Computed values

[r2SCAN+SOC] Ca4Zn3Sn [#166]: calculated band gap = 0.00 eV
[r²SCAN] Ti2TaIr [#123], (110)-oriented surface, 4.4 Å film: calculated band gap = 0.00 eV